{"formula": "Ag3 Al8 Ba3", "sg": "No. 71", "xc": "r2SCAN", "real part of the dielectric constant at a wavelength of 633 nm": 0.33, "ε″(633 nm)": 23}
{"formula": "Ac1 Np3 O12 Rb4", "sg": "No. 12", "xc": "r2SCAN+U", "Rb 4p orbital occupancy per atom": 5.9, "DOS-weighted average of E − E_VBM over occupied Rb 4p states [eV]": -9.89, "Ac 6d orbital occupancy per atom": 1.1, "DOS-weighted average of E − E_VBM over occupied Ac 6d states [eV]": -3.69, "Ac 5f orbital occupancy per atom": 0.5, "DOS-weighted average of E − E_VBM over occupied Ac 5f states [eV]": -3.02}
{"formula": "Cr1 Hf10 Sb5", "sg": "No. 97", "xc": "r2SCAN", "formation energy per atom [eV atom⁻¹]": -0.5}
{"formula": "Cu4 Dy3 Ge4", "sg": "No. 71", "xc": "r2SCAN", "optical absorption per unit volume of a small spherical particle in water between 400 and 700 nm [μm²/μm³]": 12, "optical absorption per unit volume of a small spherical particle in water between 700 and 1350 nm [μm²/μm³]": 5.1}